Compound  Symmetry  Method  Remark  DOS within ~0.4 eV of E_F [states/eV per atom]
SrCd2YTe4  P2/m  HSE06  doubtful: the average over energy may be far from the value at the Fermi level itself, and can even change the other way  0.327
InB5P3Sb3  P3m1  PBEsol  -  0.157